Calculated properties

## Ga4Mn3 (C2/m, monoclinic), (11-2) facet
r²SCAN results
vacuum work function: 4.4 eV

## O10Sn3Ti2 (Cmm2, orthorhombic)
HSE results
computed minimum vertical gap between the valence and conduction bands: 3.65 eV
calculated density: 5.98 g/cm³
energy relative to competing phases: 39 meV atom⁻¹

## LiO4Ti2 spinel
r²SCAN results
bulk modulus B_0: 140 GPa

## Ga4Ir2Mn (R-3m, rhombohedral), (01-12) facet
r²SCAN results
surface energy per unit area: 1.3 J/m2